DFT results

With Quantum ESPRESSO (PBE, charged gate), we obtain for F|Ge1Si1|CN at +3% strain with 25×10¹² holes per cm² a Stark shift of the gap of 22 meV and a capacitance-equivalent thickness of 1.75 nm.
Calculations on a Ge1Si2 film terminated by hydrogen on one side and hydrogen on the other with 5×10¹² excess electrons per cm² with our DFT code (LDA, rigid bands) yield a Stark shift of the gap of 73 meV.
Calculations on H|Si1Ge1|H at −1% strain with 25×10¹² holes per cm² with DFT-r2SCAN yield a Stark shift of the gap of -66 meV.
Calculations on CN|Ge2|H at −2.5% strain with 6×10¹² electrons per cm² with our DFT code (LDA, rigid bands) yield a Stark shift of the gap of 11 meV, a gate voltage of -2.96 V and a capacitance-equivalent thickness of 2.24 nm.